Computed values

Ni3RhGa4 (space group I4/mmm); r2SCAN meta-GGA; nearest-neighbour bond length d(Ni–Ga): 2.46 Å; nearest-neighbour bond length d(Rh–Ga): 2.57 Å
K2Th(BO3)2 (space group R-3m); r2SCAN meta-GGA; nearest-neighbour bond length d(B–O): 1.38 Å; nearest-neighbour bond length d(Th–O): 2.30 Å; nearest-neighbour bond length d(K–O): 2.91 Å
HfTi5In7 (space group Imm2); r2SCAN meta-GGA; Ti–Ti nearest-neighbor distance: 2.77 Å; nearest-neighbour bond length d(Ti–In): 2.87 Å; In–In nearest-neighbor distance: 2.88 Å; nearest-neighbour bond length d(Hf–In): 2.92 Å
SrMo6Te6 (space group P-6); r²SCAN+rVV10; Mo–Mo nearest-neighbor distance: 2.62 Å; nearest-neighbour bond length d(Mo–Te): 2.81 Å; nearest-neighbour bond length d(Sr–Te): 3.40 Å
C8H34Co4N4O18P6 (space group P-1); r²SCAN+rVV10; nearest-neighbour bond length d(N–H): 1.03 Å; nearest-neighbour bond length d(H–C): 1.09 Å; nearest-neighbour bond length d(H–P): 1.41 Å; nearest-neighbour bond length d(P–O): 1.52 Å; nearest-neighbour bond length d(Co–O): 1.93 Å
LaMnAl4 (space group Pmma); r2SCAN meta-GGA; nearest-neighbour bond length d(Mn–Al): 2.40 Å; nearest-neighbour bond length d(La–Mn): 2.96 Å
AcHTe (space group P-6m2); r²SCAN+rVV10; nearest-neighbour bond length d(Ac–H): 2.53 Å; nearest-neighbour bond length d(Ac–Te): 3.41 Å
Zr2CoCuSn2 (space group P3m1); r2SCAN meta-GGA; nearest-neighbour bond length d(Co–Sn): 2.61 Å; nearest-neighbour bond length d(Cu–Sn): 2.61 Å; nearest-neighbour bond length d(Zr–Co): 2.68 Å; nearest-neighbour bond length d(Zr–Cu): 2.75 Å
Cr3PdB3 (space group Cmcm); r2SCAN meta-GGA; B–B nearest-neighbor distance: 1.74 Å; nearest-neighbour bond length d(Pd–B): 2.18 Å; nearest-neighbour bond length d(Cr–B): 2.22 Å
La12Co6Si (space group Im-3); r2SCAN meta-GGA; Co–Co nearest-neighbor distance: 2.27 Å; nearest-neighbour bond length d(La–Co): 2.80 Å; nearest-neighbour bond length d(La–Si): 3.65 Å
K3Mg2ZnF9 (space group P-3m1); r2SCAN meta-GGA; nearest-neighbour bond length d(Mg–F): 1.99 Å; nearest-neighbour bond length d(Zn–F): 2.03 Å; nearest-neighbour bond length d(K–F): 2.82 Å
Hf2Co3Cu4 (space group Fmmm); r2SCAN meta-GGA; Co–Co nearest-neighbor distance: 2.33 Å; Cu–Cu nearest-neighbor distance: 2.38 Å; nearest-neighbour bond length d(Hf–Cu): 2.75 Å
cubic potassium hexabromostannate; r²SCAN+rVV10; nearest-neighbour bond length d(Sn–Br): 2.61 Å; nearest-neighbour bond length d(K–Br): 3.71 Å
Ti2NbMo2 (space group R-3m); r2SCAN meta-GGA; Mo–Mo nearest-neighbor distance: 2.60 Å; nearest-neighbour bond length d(Ti–Mo): 2.70 Å; nearest-neighbour bond length d(Nb–Mo): 2.80 Å
BaCeAuSe2S (space group Cmcm); r²SCAN+rVV10; nearest-neighbour bond length d(Au–S): 2.59 Å; nearest-neighbour bond length d(Au–Se): 2.61 Å; nearest-neighbour bond length d(Ce–S): 2.87 Å; nearest-neighbour bond length d(Ba–S): 3.16 Å
Y3Rh8Pt (space group R-3m); r2SCAN meta-GGA; Rh–Rh nearest-neighbor distance: 2.60 Å; nearest-neighbour bond length d(Rh–Pt): 2.69 Å; nearest-neighbour bond length d(Y–Rh): 3.00 Å
Sr2Ga2F10·H2O (space group Cmce); r2SCAN meta-GGA; nearest-neighbour bond length d(O–H): 0.99 Å; nearest-neighbour bond length d(H–F): 1.62 Å; nearest-neighbour bond length d(Ga–F): 1.86 Å; nearest-neighbour bond length d(Sr–F): 2.46 Å
RbScGeBr6 (space group P312); r²SCAN+rVV10; nearest-neighbour bond length d(Sc–Br): 2.65 Å; nearest-neighbour bond length d(Ge–Br): 2.78 Å; nearest-neighbour bond length d(Rb–Br): 3.36 Å
Ba2RuAuN (space group P4/mmm); r²SCAN+rVV10; nearest-neighbour bond length d(Ru–N): 1.89 Å; nearest-neighbour bond length d(Ba–N): 2.85 Å; nearest-neighbour bond length d(Ba–Au): 3.42 Å
Na4Sc3UTe8 (space group R-3m); r²SCAN+rVV10; nearest-neighbour bond length d(Sc–Te): 2.96 Å; nearest-neighbour bond length d(Na–Te): 3.10 Å; nearest-neighbour bond length d(U–Te): 3.10 Å
MnCoB2 (space group Pmn2_1); r2SCAN meta-GGA; B–B nearest-neighbor distance: 1.81 Å; nearest-neighbour bond length d(Co–B): 2.10 Å; nearest-neighbour bond length d(Mn–B): 2.17 Å
Gd2W2O9 (space group Cmcm); r2SCAN meta-GGA; nearest-neighbour bond length d(W–O): 1.78 Å; nearest-neighbour bond length d(Gd–O): 2.09 Å
Na5MoO5 (space group C2/m); r²SCAN+U; nearest-neighbour bond length d(Mo–O): 1.90 Å; nearest-neighbour bond length d(Na–O): 2.23 Å
Na2PuGeS4 (space group P2/m); r2SCAN meta-GGA; nearest-neighbour bond length d(Pu–S): 2.66 Å; nearest-neighbour bond length d(Ge–S): 2.70 Å; nearest-neighbour bond length d(Na–S): 2.90 Å
C13H11N3O2Os (space group P-1); r²SCAN+rVV10; nearest-neighbour bond length d(C–H): 1.08 Å; nearest-neighbour bond length d(C–O): 1.16 Å; nearest-neighbour bond length d(C–N): 1.35 Å; nearest-neighbour bond length d(Os–C): 1.85 Å
CaCrP2O7 (space group P-1); r²SCAN+U; nearest-neighbour bond length d(P–O): 1.50 Å; nearest-neighbour bond length d(Cr–O): 2.03 Å; nearest-neighbour bond length d(Ca–O): 2.30 Å
SrMg2S3 (space group P-3m1); r2SCAN meta-GGA; nearest-neighbour bond length d(Mg–S): 2.65 Å; nearest-neighbour bond length d(Sr–S): 2.92 Å
Ba2GdCl7 (space group P2_1/c); r²SCAN+rVV10; nearest-neighbour bond length d(Gd–Cl): 2.69 Å; nearest-neighbour bond length d(Ba–Cl): 3.08 Å
Hg2Sb3I (space group C2/c); r²SCAN+rVV10; nearest-neighbour bond length d(Hg–Sb): 2.72 Å; nearest-neighbour bond length d(Hg–I): 3.27 Å
Ag5PS4Br2 (space group Amm2); r2SCAN meta-GGA; nearest-neighbour bond length d(P–S): 2.07 Å; nearest-neighbour bond length d(Ag–S): 2.50 Å; nearest-neighbour bond length d(Ag–Br): 2.71 Å
La3Au3Zn (space group C2/m); r2SCAN meta-GGA; nearest-neighbour bond length d(Au–Zn): 2.57 Å; Au–Au nearest-neighbor distance: 2.93 Å; nearest-neighbour bond length d(La–Au): 3.14 Å; nearest-neighbour bond length d(La–Zn): 3.14 Å
NiMnS4 (space group Imma); r2SCAN meta-GGA; nearest-neighbour bond length d(Ni–S): 2.27 Å; nearest-neighbour bond length d(Mn–S): 2.32 Å